DFT results

compound  space group  system  theory  result
Cu  Fm-3m, No. 225  pair of substitutional Ag and F atoms on the Cu sublattice, 108-site supercell, 2.82 Å apart, on lattice sites 2.53 Å apart, sharing no host neighbours  r2SCAN  change in the relaxation volume on pairing -0.1 Å³; largest displacement of a host atom 0.13 Å; Bader charge of Ag -0.10 e; shortest Ag-Cu distance 2.57 Å; displacement of Ag off the lattice site 0.11 Å; Bader charge of F -0.75 e
Al  Fm-3m, No. 225  Ti_Al–S_Al pair (with S off-center), 108-site supercell, 2.42 Å apart, on lattice sites 2.82 Å apart, sharing 4 host neighbours, S beside 5 Al  r2SCAN  change in the relaxation volume on pairing -2.7 Å³; largest displacement of a host atom 0.05 Å; Bader charge of Ti 0.99 e; shortest Ti-Al distance 2.78 Å; displacement of Ti off the lattice site 0.03 Å; Bader charge of S -1.62 e
Mo  Im-3m  Ti-O pair (Ti on Mo's site and interstitial O), 108-site supercell, 1.94 Å apart, sharing 2 host neighbours, O beside 3 Mo  r2SCAN  change in the relaxation volume on pairing 0.1 Å³; largest displacement of a host atom 0.33 Å; Bader charge of Ti 1.30 e; shortest Ti-Mo distance 2.73 Å; displacement of Ti off the lattice site 0.03 Å; Bader charge of O -1.28 e
Al2Cu  I4/mcm, No. 140  interstitial-interstitial C–H complex, θ phase structure, 96-site supercell, 2.95 Å apart, sharing no host neighbours, C beside 4 Al, H beside 2 Al  r2SCAN  change in the relaxation volume on pairing -1.5 Å³; largest displacement of a host atom 0.23 Å; Bader charge of C -2.59 e; shortest C-Al distance 1.96 Å; Bader charge of H -0.93 e; shortest H-Al distance 1.70 Å
Ir  Fm-3m  Ti-Ti pair (Ti on Ir's site), 108-site supercell, 3.81 Å apart, on lattice sites 3.85 Å apart, sharing 4 host neighbours  r2SCAN  change in the relaxation volume on pairing 0.1 Å³; largest displacement of a host atom 0.03 Å; Bader charge of Ti 1.59 e; shortest Ti-Ir distance 2.70 Å; displacement of Ti off the lattice site 0.02 Å